First-principles data

When CsH (Pm-3m) is calculated with vdW-DF-C09 (remark: doubtful), the effective mass of electrons is 0.36 m_e. We ran r²SCAN on PbPtO3 (#63) and found that its effective mass of electrons is 0.97 m_e. We ran HISS+SOC on C16H12N2O8PtS4 (#2) (at 2 GPa) and found that its effective mass of electrons is 1.09 m_e. When Be4Mg2SeTe5 (Cm) (at 3 GPa) is calculated with r²SCAN (remark: doubtful), the effective mass of electrons is 0.37 m_e. When ZnAl2O4 spinel (+3.6% biaxial strain in the (111) plane, other dimensions held) is calculated with GLLB-SC, the effective mass of electrons is 0.38 m_e. When Sb6TeO12 (#148) is calculated with GGA-PBEsol (remark: doubtful), the effective mass of electrons is 1.87 m_e. We ran r²SCAN on In3Al2PSb4 (#5) (+3% biaxial strain in the (001) plane) and found that its effective mass of electrons is 0.05 m_e. When CTe2 (P42/mnm) is calculated with r2SCAN+rVV10, the effective mass of electrons is 0.61 m_e. We ran HSE on a sheet of Sn4Se3Te (on the lattice of Ge4Se3Te) (remark: doubtful: the cells may differ in a second way, such as a distortion that only some of them made, so their differences needn't come from the stated change) and found that its effective mass of electrons is 0.43 m_e. When alpha-Al4SiC4 (at 1.5 GPa) is calculated with GLLB-SC, the effective mass of electrons is 0.35 m_e. When Cu2ZnZrSe4 (I-42m) is calculated with GGA-PBEsol, the effective mass of electrons is 0.59 m_e. We ran WC on Na2LiSbSe4 (#82) (remark: doubtful: it relaxed to a cell whose proportions differ from the given one's by over 8%) and found that its effective mass of electrons is 0.71 m_e. When PbSO3 (#11) is calculated with r²SCAN, the effective mass of electrons is 0.69 m_e. We ran r²SCAN on BaTl2MoWO8 (R3m) and found that its effective mass of electrons is 1.72 m_e. When cotunnite HfO2 (#62) (+3% biaxial strain in the (001) plane, other dimensions held) is calculated with GLLB-SC, the effective mass of electrons is 1.07 m_e. We ran r²SCAN on Sc2O3 (Pbca) (+2.4% biaxial strain in the (100) plane) (remark: doubtful: the result may have an error that comes from the set-up or the analysis) and found that its effective mass of electrons is 2.67 m_e.